Task: estimate the phonons at Γ and the response to a field (r2SCAN+rVV10) result for As₂Te₂Se [P2₁] (temperature: 600, bands: hse06, carriers: electrons, doping: 19).
Answer: total (electronic + ionic) dielectric constant passed to AMSET 16.7 and ħω_po 12 meV

Q: What does phonons at Γ and the response to a field (r2SCAN) give for Cu₃AgSnP₁₀ [R3m] (temperature: 600, bands: hse06, carriers: electrons, doping: 19)?
A: The total (electronic + ionic) dielectric constant passed to AMSET is 14.6 and the ħω_po is 11 meV.